Computed values

When tetragonal Rb2CdGeSe4 (I-4, #82) (+3% shear, axes [100] and [001]) is calculated with PET-OMAD-S (machine-learned potential), the ΔE vs. the undeformed cell is 0.630 meV/atom and the shearing stress is 0.219 GPa.

We ran DFT-r2SCAN on rhombohedral Pb4SnSe2Te3 (R-3m, #166) (+1.5% (0001) biaxial strain) and found that its ΔE vs. the undeformed cell is 2.932 meV/atom and its mean in-plane stress σ_∥ (positive = tensile) is 0.972 GPa.

When Hg3Zn4Te7 (R3m) (-1.5% biaxial strain in the (0001) plane) is calculated with DFT-r2SCAN, the ΔE vs. the undeformed cell is 3.917 meV/atom and the mean in-plane stress σ_∥ (positive = tensile) is -1.314 GPa.

We ran DFT-PBEsol on FeCoPtNi (P2/m) (+2% biaxial strain in the (100) plane, other dimensions held) (remark: doubtful) and found that its ΔE vs. the undeformed cell is 15.22 meV/atom.

When trigonal MgZn2O3 (magnesium zinc oxide) (P-3m1, #164) (biaxially strained by +1.6% in the (0001) plane, cell otherwise fixed) is calculated with WC, the ΔE vs. the undeformed cell is 6.008 meV/atom and the mean in-plane stress σ_∥ (positive = tensile) is 6.339 GPa.

We ran DFT-r2SCAN on hexagonal CsSrCO3F (P-6m2, #187) (-3% (11-20) biaxial strain) and found that its ΔE vs. the undeformed cell is 10.83 meV/atom and its mean in-plane stress σ_∥ (positive = tensile) is -3.200 GPa.

We ran PET-OMAD-S (machine-learned potential) on tetragonal Sc-Ni-Ag compound Sc3Ni2Ag (P4/mmm, #123) (biaxially strained by +2.4% in the (100) plane, cell otherwise fixed) and found that its ΔE vs. the undeformed cell is 12.54 meV/atom and its mean in-plane stress σ_∥ (positive = tensile) is 4.827 GPa.

We ran DFT-r2SCAN on monoclinic Bi2YInO6 (bismuth yttrium indium oxide) (Pc, #7) (+1.2% (001) biaxial strain) and found that its ΔE vs. the undeformed cell is 2.279 meV/atom and its mean in-plane stress σ_∥ (positive = tensile) is 2.223 GPa.